Computed values

crystal & space group & system & functional & remark & result \\
\hline
LaPtGeSi & #63 & - & HSE06 & - & density of states within about 0.2 eV of the Fermi energy 0.301 states/eV per atom \\
Y3C2 & R-3m & -0.8% biaxial strain in the (11-20) plane & PBEsol & - & density of states within about 0.2 eV of the Fermi energy 0.387 states/eV per atom; elastic strain energy 1.079 meV/atom; direction-averaged in-plane stress σip (positive for tension) -1.030 GPa \\
infinite-layer SrNiO2 & - & - & PBEsol+SOC & - & density of states within about 0.2 eV of the Fermi energy 0.699 states/eV per atom; largest local spin magnetic moment μ_spin 0.425 μB; magnitude of the largest atomic orbital magnetic moment 0.064 μB \\
Ge6SiC & P3m1 & - & LDA & - & density of states within about 0.2 eV of the Fermi energy 0.092 states/eV per atom \\
SbAlPAs & #160 & - & rev-vdW-DF2 & - & density of states within about 0.2 eV of the Fermi energy 0.387 states/eV per atom; mean magnitude of the group velocity on the Fermi surface 8.559 10⁵ m/s \\
Y4PSb3 & #65 & - & r2SCAN & - & density of states within about 0.2 eV of the Fermi energy 0.111 states/eV per atom \\
Ti3CoPt2Si3 & #156 & - & rMS-RPBEl & doubtful: the average over energy may be far from the value at the Fermi level itself, and can even change the other way & density of states within about 0.2 eV of the Fermi energy 0.544 states/eV per atom \\
Co2S & #63 & at 8 gigapascals & vdW-DF2 & - & density of states within about 0.2 eV of the Fermi energy 1.119 states/eV per atom \\
Sr2CuO2Cl2 & #139 & - & LDA & - & density of states within about 0.2 eV of the Fermi energy 0.125 states/eV per atom \\
MnFe5GeGa & #38 & - & r2SCAN & - & density of states within about 0.2 eV of the Fermi energy 0.545 states/eV per atom; spin polarization near EF -28.85 %; largest local spin magnetic moment μ_spin 2.812 μB \\
In3As2Sb & Immm & +1% biaxial strain in the (001) plane & TASK & - & density of states within about 0.2 eV of the Fermi energy 0.500 states/eV per atom \\
MgCu2Ga & I-4m2 & - & r2SCAN & - & density of states within about 0.2 eV of the Fermi energy 0.288 states/eV per atom; mean magnitude of the group velocity on the Fermi surface 9.140 10⁵ m/s \\
UFeAl & #189 & - & PBEsol+SOC & doubtful & density of states within about 0.2 eV of the Fermi energy 1.834 states/eV per atom; largest local spin magnetic moment μ_spin 0.433 μB; magnitude of the largest atomic orbital magnetic moment 0.409 μB \\
In2Al2NAs3 & #38 & [100], [001] shear strain component = +2.25% & optB88-vdW & doubtful: the average over energy may be far from the value at the Fermi level itself, and can even change the other way & density of states within about 0.2 eV of the Fermi energy 0.131 states/eV per atom \\
ZnO2 & #225 & - & LDA & - & density of states within about 0.2 eV of the Fermi energy 1.224 states/eV per atom; mean magnitude of the group velocity on the Fermi surface 2.881 10⁵ m/s \\
RhRu7 & #225 & with the lattice vectors of RhCo7 & BEEF-vdW & - & density of states within about 0.2 eV of the Fermi energy 0.811 states/eV per atom \\
Ni3Au4 & #139 & +2.4% [100] uniaxial strain & PBEsol & - & density of states within about 0.2 eV of the Fermi energy 0.949 states/eV per atom; spin polarization near EF -37.17 %; largest local spin magnetic moment μ_spin 0.456 μB; elastic strain energy 0.586 meV/atom; uniaxial stress (tension positive) 0.781 GPa \\
ZnHgSb & P63mc & on the lattice of ZnAuSb & rMS-RPBEl & doubtful & density of states within about 0.2 eV of the Fermi energy 0.315 states/eV per atom \\
NiAu2InBi & #156 & - & OFR2 & - & density of states within about 0.2 eV of the Fermi energy 0.536 states/eV per atom \\
Ti2ZnN & P63/mmc & +2% biaxial strain in the (0001) plane, other dimensions held & PBEsol & - & density of states within about 0.2 eV of the Fermi energy 0.487 states/eV per atom; elastic strain energy 11.51 meV/atom; direction-averaged in-plane stress σip (positive for tension) 7.289 GPa \\
Mo5Ag2 & #12 & with the lattice vectors of Mo5Cu2 & PBEsol & - & density of states within about 0.2 eV of the Fermi energy 0.757 states/eV per atom \\
RuNb3C2N2 & #156 & with the lattice vectors of TaNb3C2N2 & r2SCAN+rVV10 & - & density of states within about 0.2 eV of the Fermi energy 0.438 states/eV per atom \\
Ti4O5 & #87 & +2% [001] uniaxial strain & HSE06 & - & density of states within about 0.2 eV of the Fermi energy 0.253 states/eV per atom; elastic strain energy 5.318 meV/atom; uniaxial stress (tension positive) 8.473 GPa \\
SrCaFeN2 & #12 & with the lattice vectors of BaCaFeN2 & PBEsol & - & density of states within about 0.2 eV of the Fermi energy 0.247 states/eV per atom; spin polarization near EF 21.85 %; largest local spin magnetic moment μ_spin 1.398 μB \\